r2SCAN+rVV10 run on α-cristobalite SiO2(101) with 4.9 single silanols per nm², reaction O-WF5* + iPrOH → O-WF4(OiPr)* + HF (co-reactant's ligand exchange; following O-H* + WF6 → O-WF5* + HF; the grafted W is bonded to one O of the surface), 1.63 nm² cell (remark: charges from the smooth valence density) finished: Bader charge of the reacting W atom at the transition state = 3.32 e, Bader charge of the reacting F atom at the transition state = -0.72 e, Bader charge of the reacting O atom at the transition state = -1.11 e, Bader charge of the reacting H atom at the transition state = 0.72 e